Calculated properties

Q: What does DFT (PBEsol) give for Ga2SSe2 (space group Cm)?
A: The calculated lowest direct bandgap is 0.646 eV.

Task: estimate the HSE06 hybrid DFT result for In₂ZrF₆ (space group C2/m, #12) (-1% uniaxial strain along [100]).
Answer: calculated lowest direct bandgap 3.876 eV